Computed values

| crystal | case | theory | remark | result |
|---|---|---|---|---|
| nitrogen vacancy near the Al2O3/GaN(0001) interface | GaN side of interface 2, the N-face (000-1) of GaN facing Al2O3, 0.9 Å in, 1 Al and 3 Ga neighbours | HISS | one site in one model; a metastable level in HSE06; not converged with the cell's size; the same calculation in HSE06 missed its lab check | ε(+3/+2) − E_VBM, GaN 1.19 eV |
| an O vacancy near the interface of SiO2 on the polar faces of GaN | 1.8 Å into the amorphous SiO2 from interface 2, the N face, (000-1), of GaN against SiO2, at a site bonded to 1 Ga + 1 Si | TASK | one site in one model; a metastable level in HSE06; the defect moves or rebonds away from this site; not converged with the cell's size; the same calculation in HSE06 missed its lab check | ε(+2/+1) − E_VBM, GaN 2.39 eV; ε(+1/0) − E_VBM, GaN 0.92 eV |
| interstitial H near the interface of Si3N4 on the polar faces of GaN | 1.8 Å into the amorphous Si3N4 from interface 2, the N face, (000-1), of GaN against Si3N4, bonded to 1 N at charge +1, bonded to 1 Si at charge -1 | TASK | one site in one model; one charge is only metastable; the H stays a proton, with its electrons on the stack's own atoms; the same calculation in HSE06 missed its lab check | ε(+1/0) − E_VBM, GaN 3.58 eV |